Computed values

Within r2SCAN+rVV10, TlCu(SO4)(OH) [#11] is found to have an E_form of -1.25 eV per atom. LiScGeO4 [#62] was studied in r²SCAN, where its E_form equals -2.69 eV per atom. ordered Mg0.5Cd0.5Te0.75Se0.25 [#5] was studied in r2SCAN+rVV10, where its E_form equals -0.84 eV per atom. Within r²SCAN, Ce2N2Se [#164] is found to have an E_form of -1.90 eV per atom. Within r2SCAN+U, Ca2TaVO6 [P21/c] is found to have an E_form of -3.24 eV per atom. Within r²SCAN, Ag2ZrF6 [#136] is found to have an E_form of -2.74 eV per atom. Within r2SCAN+rVV10, Ag2HgSiTeSe3 [#8] is found to have an E_form of -0.24 eV per atom. ilmenite-type LiAsO3 was studied in r²SCAN, where its E_form equals -1.72 eV per atom. Within r²SCAN, TlSbF6 [#166] is found to have an E_form of -2.47 eV per atom. BaHo2O4 [Pnma] was studied in r²SCAN, where its E_form equals -3.64 eV per atom. LiSr3SbO6 [#167] was studied in r²SCAN, where its E_form equals -2.62 eV per atom. Within r²SCAN, Y4N2S3 [#12] is found to have an E_form of -2.24 eV per atom. SrVTeO6 [#149] was studied in r²SCAN, where its E_form equals -2.23 eV per atom. La2BiO5 [C2] was studied in r²SCAN, where its E_form equals -2.70 eV per atom. BiV3O9 [#20] was studied in r²SCAN, where its E_form equals -2.27 eV per atom. Ag3HfF7 [#8] was studied in r²SCAN, where its E_form equals -2.50 eV per atom.